DFT results

At the DFT (r2SCAN) level, silicon dioxide (SiO$_{2}$) (space group P2$_{1}$2$_{1}$2$_{1}$, no. 19) ((001) in-plane biaxial strain of +1%, no out-of-plane cell relaxation) shows a hole effective mass m$_{h}$* harmonically averaged over directions of 1.764 m0.